DFT results

* calcium hafnium molybdenum oxide (Ca₂HfMoO₆) (space group P2₁/c, no. 14): r2SCAN+U Vzz at the Ca nucleus -2.22 ×10²¹ V/m², ηQ(Ca) 0.26, size of the Ca NMR quadrupolar coupling CQ 2.19 MHz, Ca NQR frequency ν_NQR (highest line) 0.466 MHz, Vzz at the Hf nucleus -12.8 ×10²¹ V/m², ηQ(Hf) 0.53
* Pb₄Po₃I₂ (space group C2/m, no. 12): r2SCAN+rVV10 Vzz at the I nucleus 9.22 ×10²¹ V/m², ηQ(I) 0.15, size of the I NMR quadrupolar coupling CQ 153 MHz, I NQR frequency ν_NQR (highest line) 45.8 MHz
* strontium iron zirconium oxide (Sr₂FeZrO₆) (space group Fm3̄m, no. 225): r2SCAN+U Vzz at the Sr nucleus 0.00 ×10²¹ V/m², Vzz at the O nucleus 5.76 ×10²¹ V/m², ηQ(O) 0.01, size of the O NMR quadrupolar coupling CQ 3.57 MHz, O NQR frequency ν_NQR (highest line) 1.07 MHz
* Eu-Mn-Bi compound EuMnBi₂ (space group I4/mmm, no. 139): r2SCAN+rVV10 Vzz at the Eu nucleus 1.03 ×10²¹ V/m², ηQ(Eu) 0.10, size of the Eu NMR quadrupolar coupling CQ 22.4 MHz, Eu NQR frequency ν_NQR (highest line) 6.72 MHz, Vzz at the Mn nucleus 1.04 ×10²¹ V/m², ηQ(Mn) 0.09